formula, symmetry, case, functional, remark, "Q_eff for Pd vacancy-mediated diffusion, ∥ b, 300 °C (E_f + Em) [eV]", "Q_eff for Si vacancy-mediated diffusion, ∥ b, 300 °C (E_f + Em) [eV]", "apparent b-axis diffusion activation energy at 300 °C, Pd antisite–vacancy complex mechanism, formation plus migration [eV]", sum of effective formation and migration energies for Pd interstitial diffusion along b at 300 °C [eV], sum of effective formation and migration energies for Si interstitial diffusion along b at 300 °C [eV]
palladium monosilicide, "Pnma, #62", 0.2 at.% Pd-rich, PBEsol + dilute-defect thermodynamics, the same calculation in r2SCAN missed its lab check on diffusion in compounds, 3.34, 1.07, 0.97, 2.56, 4.21